Y₃Cu₅ intermetallic (Cmcm), (001) face | r2SCAN | surface energy σ: 1.24 J/m2